Computed values

At the r2SCAN+rVV10 level, perovskite-phase SrHfO3 with 2 bismuth substituted for strontium and 1 strontium vacancy for every 8 formula units (lowest arrangement found, stress-free, space group Pm) (remark: not checked against measurements) shows a maximum atomic displacement of O relative to its ideal position of 0.53 Å.
At the binary-encounter-Bethe (BEB) theory on G0W0 levels//ωB97X-D3(BJ) level, gaseous MoCl2Br2 (name: dibromodichloromolybdenum) (remark: not checked against measurements) shows a total electron-impact ionization cross section at the peak of 20.1 Å² and an electron energy E_max at peak ionization cross section of 66 eV.
According to r2SCAN+rVV10, HNMe2 adsorbed on fluorinated α-Al2O3(0001), with 5.1 terminal F and 5.1 bridging F per nm² (coverage 0.73 per nm², intact) (remark: a bond of the surface opens) has a surface deformation energy of 1.18 eV, an adsorbate strain energy (distortion/interaction analysis) of 0.09 eV, an adsorbate-slab interaction energy, excluding deformation energies of -3.22 eV and a non-local dispersion part of the adsorption energy of -0.30 eV.
At the r2SCAN+rVV10 level, CH4 adsorbed on fluorinated bixbyite Y2O3(111), with 9.3 F per nm² (coverage 0.52 per nm², intact) (remark: one of several forms of this termination) shows a shortest C_ads–Y_surf bond distance of 3.26 Å and a largest adsorption-induced change in C-H bond length of 0.005 Å.
According to HSE, the O_i-Au_Si associate in Si-I (in its lowest form at each charge) has a ΔEf (q = -1, EF = E_VBM) at a hydrostatic volume change ΔV/V0 = -1.5% of 121 meV, a ΔEf (q = -1, EF = E_VBM) at a hydrostatic volume change ΔV/V0 = +1.5% of -120 meV, a ΔEf at -2% biaxial strain in the (001) plane, lowest-energy defect orientation, q = -1, EF = E_VBM of -76 meV, a ΔEf at +2% biaxial strain in the (001) plane, lowest-energy defect orientation, q = -1, EF = E_VBM of -542 meV, a ΔE_form (-1% strain, uniaxial stress ∥ [110], q = -1, EF at VBM, most stable orientation) of -113 meV and a ΔE_form (+1% strain, uniaxial stress ∥ [110], q = -1, EF at VBM, most stable orientation) of -174 meV.
According to r2SCAN+rVV10, the reaction Si-N + HBr → Si-Br + H-N of one molecule with one Si-N bond in Hf2Si2O5N2 in the amorphous state (at one 1.78 Å bond picked for a low product and as typical, with the attacked Si bonded to 3 O and 1 N, and the leaving N to 3 Si at angles of 116° and 120° to the bond, with the molecule beside it, before it reacts) (remark: a learned potential made the glass; other bonds change too) has a Bader charge on the attacked Si atom of 3.19 e, a leaving N Bader charge of -2.29 e, a QTAIM charge of the molecule's Br atom of -0.21 e and a Bader charge on the transferred H atom of 0.22 e.
According to HSE06 ΔSCF on r2SCAN geometries, a Zn atom (neighbours O at 1.93, 1.96, 2.08 and 2.14 Å; nearest metal In at 3.08 Å; 1.91 Å from the defect) at an O vacancy (charge +2; the missing O was bonded to 1 In, 1 Ga and 2 Zn; nearest metals Zn at 1.9 Å, Ga at 2.2 Å, In at 2.6 Å, Zn at 2.7 Å and Zn at 3.0 Å) in low-density amorphous InGaZnO4 (4.75 g/cm³) (remark: not checked against measurements; a learned potential made the glass; includes a lasting rearrangement of the glass; without the cell's charged background, about 0.2 eV higher per unit of positive charge) has a ΔBE(Zn 2p) relative to the Zn mean in the defect-free film of 0.04 eV.
At the r²SCAN level, C on Ge's site next to interstitial F in diamond-cubic Ge (Fd-3m) (at the measured lattice, charge +1, Cs symmetry, local vibrational mode: the 4th highest of 4) shows a harmonic vibrational frequency shift on substituting ¹³C for the defect's ¹²C of -18.0 cm^-1.
At the optB88-vdW on rev-vdW-DF2 geometries level, an ordered monolayer of the alkyne C6H10 (C-H* + R-C≡CH → C-CH=CHR*, R = butyl) on diamond(111):H at full coverage (one H per topmost C atom) (remark: not checked against measurements; a small difference, which magnifies errors) shows a ΔE_rxn per additional molecule for a coverage change from 3.65 to 4.56 nm⁻² (exothermic if negative) of -1.9 eV and a ΔE_rxn per additional molecule for a coverage change from 4.56 to 5.21 nm⁻² (exothermic if negative) of -1.6 eV.
According to RPBE//rev-vdW-DF2, SiH2Cl adsorbed on Ni/Si-terminated NiSi(111) precovered with 1.3 iPr-amd per nm² (1.54 nm² cell, iPr-amd: N,N'-diisopropylacetamidinate) (remark: the same calculation in rev-vdW-DF2 missed its lab check on clean surfaces; the clean surface's cell may differ in width) has a weakening of adsorption relative to the clean surface (positive if weaker) of 0.44 eV.
At the r2SCAN+rVV10//rev-vdW-DF2 level, the decomposition of AlH(CH3)2* to Al(CH3)2* + H* over aluminum-terminated Al3Ti(110) with preadsorbed iodine (6.4 atoms/nm²) (1.4 nm² cell) (remark: the same calculation in rev-vdW-DF2 missed its lab check on clean surfaces' barriers; the layer has a lower arrangement that the search missed; the barrier may be far too high, as the path may not begin at the reactant's lowest pose; counts from the reactant's rearranged layer; the top may be too high, as its layer is in a higher form than the reactant's; it binds differently on the clean surface) shows a transition-state energy relative to that on the clean surface, both referenced to the gas phase of 0.40 eV.
According to HISS, a Ga vacancy near the SiO2 interface on both polar faces of Al0.25Ga0.75N (5.8 Å into the Al0.25Ga0.75N from interface 1, the metal face, (0001), of Al0.25Ga0.75N against SiO2, at a site bonded to 4 N, Fermi level at the VBM of Al0.25Ga0.75N, against α-Ga) (remark: one site in one model; a broken-symmetry spin state; a hybrid's energy for a metal is a doubtful reference; not checked against measurements) has an E_f (q = +1) of 6.47 eV.
At the r2SCAN on HSE06 geometries level, the Mg_Si-Cl_C associate in 4H-SiC (4H polytype, charge 0, spin 1/2, on the hexagonal site of C and the quasi-cubic site of Si, about C1 symmetry, nucleus: C with 4 Si at 1.88 to 1.90 Å, 4.39 Å from the atom with the most spin) shows a net unpaired spin inside the atomic Voronoi polyhedron of 0.016 electrons.
At the rev-vdW-DF2 level, an ordered monolayer of the sulfonic acid C10H5F17O3S (R-SO3H → RSO3* + ½ H2, R = 1H,1H,2H,2H-perfluorodecyl) on adsorbate-free Pt(111) surface (2.5 molecules per nm², 1 per cell) shows a number of gauche torsions along the tails, Ng of 0 per cell, an average number of molecule–surface bonds of 2 per molecule and a mean O_ads–Pt_surf bond length of 2.19 Å.
At the r²SCAN level, an O atom (bonded to 2 In and 2 Ga; 2.74 Å from the defect) at an O vacancy with two H 2.1 and 4.1 Å away (charge +2; as one H on metal and a hydroxyl; the missing O was bonded to 1 In and 2 Ga; the metals nearest to the vacant site are Ga at 2.4 Å, In at 2.5 Å, Ga at 2.6 Å, In at 3.2 Å and In at 3.3 Å) in In-Ga-Zn oxide (amorphous, 3:2:1 metal atomic ratio) (remark: such values missed their lab check; a learned potential made the glass) shows a nuclear quadrupole coupling constant C_Q of ¹⁷O of -2.95 MHz and a quadrupole asymmetry parameter η of 0.19.
According to rev-vdW-DF2, SiCl3N(CH3)2 adsorbed on the Si-terminated HfSi(210) surface (b < c < a) (remark: this method missed its lab check on binding energies) has an adsorption free energy in the harmonic approximation at 200 °C and 10 Pa of 0.53 eV, an adsorption free energy in the harmonic approximation at 300 °C and 10 Pa of 0.82 eV and an adsorption free energy in the harmonic approximation at 400 °C and 10 Pa of 1.10 eV.
According to rev-vdW-DF2, additional F adatom on Rh(111) already carrying 9.9 F atoms/nm² (1.01 nm² cell) (remark: this method missed its lab check on clean surfaces) has an energy of adsorption (negative = exothermic) of -3.05 eV and a weakening of adsorption relative to the clean surface (positive if weaker) of 0.72 eV.
According to RPBE//rev-vdW-DF2, SiH3OCH(CH3)2 adsorbed on Si/Ti-terminated C54-TiSi2(131) (axes a < b < c) (remark: the same calculation in rev-vdW-DF2 missed its lab check on binding energies; some starts fell apart, so it may be short-lived) has an adsorption free energy in the harmonic approximation at 200 °C and 10 Pa of 0.67 eV, an adsorption free energy in the harmonic approximation at 300 °C and 10 Pa of 0.95 eV and an adsorption free energy in the harmonic approximation at 400 °C and 10 Pa of 1.23 eV.
At the HSE level, Sc on Ga's site next to interstitial H in wurtzite GaN (P63mc) (in its lowest form at each charge) (remark: not checked against measurements) shows a ΔEf (q = +1, EF = E_VBM) at a hydrostatic volume change ΔV/V0 = -1.5% of 159 meV, a ΔEf (q = +1, EF = E_VBM) at a hydrostatic volume change ΔV/V0 = +1.5% of -156 meV, a change in defect formation energy at -2% biaxial strain in the (001) plane for charge state +1, with the Fermi level at the VBM of 407 meV, a change in defect formation energy at +2% biaxial strain in the (001) plane for charge state +1, with the Fermi level at the VBM of -282 meV, a ΔE_form (-1% strain, uniaxial stress ∥ [100], q = +1, EF at VBM, most stable orientation) of 97 meV and a ΔE_form (+1% strain, uniaxial stress ∥ [100], q = +1, EF at VBM, most stable orientation) of -54 meV.
According to r2SCAN+rVV10, CaO:Mg (rock salt, 2 Mg_Ca in 16 f.u.) (one quasi-random cell, stress-free, space group Fmmm, pseudocubic axes a ≤ b ≤ c) (remark: this method missed its lab check) has a soft phonon frequency for polarization along a of 206 cm^-1, a soft-mode frequency (E ∥ b) of 194 cm^-1, a frequency of the soft mode polarized along c of 194 cm^-1, a relative contribution of the soft mode to the lattice dielectric constant along a of 0.36, a soft-mode fraction of the ionic dielectric tensor component ε_ion,bb of 0.11 and a ratio of the soft-mode dielectric strength to the ionic permittivity along c of 0.11.
At the r²SCAN level, an O atom (bonded to 3 In and 1 Zn; 2.79 Å from the defect) at an O vacancy holding two H (charge 0; as two H on metals; the missing O was bonded to 4 In; nearest metals In at 1.9 Å, In at 2.1 Å, In at 2.4 Å, In at 2.6 Å and In at 3.4 Å) in amorphous In-Zn oxide (In:Zn = 2:1) (remark: not checked against measurements; a learned potential made the glass; with the core hole its sign may differ) shows an O 1s BE shift (initial state only) vs. mean O BE of the defect-free film of 0.21 eV and an O 1s binding energy shift without final-state effects, relative to the same atom in the absence of the defect of 0.06 eV.
At the binary-encounter-Bethe (BEB) theory on G0W0 levels//ωB97X-D3(BJ) level, gaseous GaH3(AsH3) (name: (arsine)trihydridogallium) (remark: not checked against measurements) shows a total electron impact ionisation cross-section at 12 eV of 0.565 Å², a total electron impact ionisation cross-section at 15 eV of 1.89 Å², a total electron impact ionisation cross-section at 20 eV of 4.43 Å², a total electron impact ionisation cross-section at 30 eV of 7.55 Å², a total electron impact ionisation cross-section at 50 eV of 9.64 Å² and a total electron impact ionisation cross-section at 70 eV of 9.82 Å².
At the ωB97M-V/C-PCM//B3LYP-D4 level, aqueous oxidation of an edge SiH2-Si linkage in an H-terminated 10-atom Si cluster that represents the (100) surface, by peracetic acid in the presence of HF (3 further explicit waters, etchant at 1 mol/L, its parts already together, an alternative to the lowest path found, one-step oxidation) (remark: this method missed its lab check) shows an effective activation Gibbs energy at 25 °C (maximum rise above the lowest preceding minimum, reactants included) of 134.8 kJ mol⁻¹.
At the PBEsol + Landauer transport level, the bcc-Mo Σ11[1-10](332) STGB with Zn impurities (substituting for Mo, 1.07 solute atoms per nm²) (remark: the same calculation in r2SCAN missed its lab check on pure metals' clean boundaries; may not be converged) shows a solute contribution to the specific grain boundary resistance of -0.080 fΩ m², an AR of 0.805 fΩ m², an electron reflection coefficient R (mean) of 50.1 % and an area-normalised Landauer conductance, G/A of 0.6225 ×10¹⁵ S/m².
At the HSE level, the B adatom defect in free-standing monolayer MoTe2 (2H phase) (remark: the same atoms are lower as another defect; such sites, shapes and spins missed their lab check) shows a height of boron above the surface atomic plane of the 2D layer (charge state 0) of 0.12 Å, a q_Bader(B), charge state 0 of -0.27 e, a total magnetic moment (spin only) in charge state -1 of 2 Bohr magnetons, a nearest-neighbor B–Mo distance in charge state -1 of 2.13 Å, a height of boron above the surface atomic plane of the 2D layer (charge state -1) of 0.02 Å and a q_Bader(B), charge state -1 of -0.25 e.
According to harmonic transition-state theory on optB88-vdW//rev-vdW-DF2, the dissociation of adsorbed SiCl2 into adsorbed SiCl and adsorbed Cl on the Si-terminated (110) surface of Mo3Si precovered with 4.4 Cl per nm² (1.35 nm² cell) (remark: the same calculation in rev-vdW-DF2 missed its lab check on clean surfaces' barriers) has a log10 of the forward rate constant in s⁻¹ at 200 °C of 7.8, a log10 of the forward rate constant in s⁻¹ at 300 °C of 8.7, a log10 of the forward rate constant in s⁻¹ at 400 °C of 9.4 and a log10 of the reverse rate coefficient in s⁻¹ per surface site at 300 °C, for unit coverages of the reacting species of 7.9.
At the PBEsol ΔSCF on HSE06 geometries level, an O atom (bonded to 2 Si at 1.63 to 1.65 Å with an angle of 124°; 3.1 Å from the defect's centre; 0.3 Å into the amorphous SiO2 from the interface) at interstitial H (charge -1; 1.2 Å into the amorphous SiO2 from the interface) in a stack of SiO2 on 4H-SiC(1-100) (remark: atoms' shifts narrowly missed their lab check; one small model of the interface; its carriers may lie in a trap of the stack's own; atoms move off their sites; the H stays a proton, with its electrons on the stack's own atoms) shows an O 1s CLS vs. the same atom with the defect absent of -0.33 eV, an initial-state contribution to the O 1s core-level shift relative to the same atom without the defect of -0.32 eV and an O 1s ΔBE, final-state part (with defect minus without, same atom) of -0.01 eV.
According to harmonic transition-state theory on RPBE//rev-vdW-DF2, Ni(CH2CHCH2)2* → Ni(CH2CHCH2)(CH2CHCH)* + H* on NiSi2(111), Si-terminated, 2.6 N(CH3)2 nm⁻² precoverage (1.15 nm² cell) (remark: may be too fast, as any rise to the separated fragments isn't counted; the reactant is unbound in this method, so this means little) has a log10 of the forward rate constant in s⁻¹ at 200 °C of 0.8, a log10 of the forward rate constant in s⁻¹ at 300 °C of 2.9 and a log10 of the forward rate constant in s⁻¹ at 400 °C of 4.4.
At the ωB97M-V//r2SCAN+rVV10 level, the reaction Cd* + 2 F* + 2 Zn(C2H5)2(g) → Cd vacancy + Cd(C2H5)2(g) + 2 ZnF(C2H5)(g) at a top Cd atom (originally bonded to 7 F) on CdF2(111) (1.50 nm² cell) (remark: r2SCAN+rVV10 missed its lab check on which materials etch) shows a net reaction energy per atom removed of 3.83 eV.
At the PBEsol (partly with r2SCAN force constants) + T-matrix and Boltzmann transport level, Se_N in β-Si3N4 (2c (on the threefold axis) N site, charge -1, no free-carrier scattering, 1e20 defects/cm³, 300 K, relaxation-time approximation) (remark: the same calculation in r2SCAN missed its lab check on dopants that give free carriers; the defect's scattering is probably a little low; may not be converged in the phonon mesh; this method makes the pure crystal's conductivity far too high) shows a 50% accumulation frequency of the lattice thermal conductivity of 2.6 THz and a phonon mean free path (MFP) at which cumulative κ reaches 50% of the total of 200 nm.
At the harmonic transition-state theory on rev-vdW-DF2 level, CH3CH2I* → CH2CH2I* + H* on Ir(111) precovered with 1.9 hfac nm⁻² (1.61 nm² cell, hfac: hexafluoroacetylacetonate) (remark: this method missed its lab check on clean surfaces' barriers) shows a log10 of the forward rate constant in s⁻¹ at 200 °C of 5.0, a log10 of the forward rate constant in s⁻¹ at 300 °C of 6.3, a log10 of the forward rate constant in s⁻¹ at 400 °C of 7.1 and a log10 of the reverse rate coefficient in s⁻¹ per surface site at 300 °C, for unit coverages of the reacting species of 6.3.
According to RPBE//rev-vdW-DF2, the elementary step CH3C(CH2)CH2* → CH2CCH2* + CH3* over Al/Cu-terminated η2-CuAl(001) with lattice axes ordered b < c < a (remark: not checked against measurements) has an energy of reaction with all species adsorbed separately of -0.04 eV.